Within r²SCAN, a Bi substitutional on Li (Bi_Li) in ferroelectric lithium niobate (R3c, #161) is found to have a Bader charge on Bi for defect charge state q = +4 of 2.61 e and a Bader charge on Bi for defect charge state q = +2 of 2.03 e. A Bi substitutional on W (Bi_W) in monoclinic tungsten trioxide (P21/c, #14) was studied in r²SCAN, where its Bader charge on Bi for defect charge state q = +3 equals 2.51 e, its Bader charge on Bi for defect charge state q = -1 equals 2.74 e and its Bader charge on Bi for defect charge state q = -3 equals 2.16 e.